r2SCAN predicts that MnAu<sub>5</sub>Sb (space group P4/mmm, tetragonal) has an average Bader charge of Mn of 1.11 e, an average Bader charge of Au of -0.34 e and an average Bader charge of Sb of 0.59 e.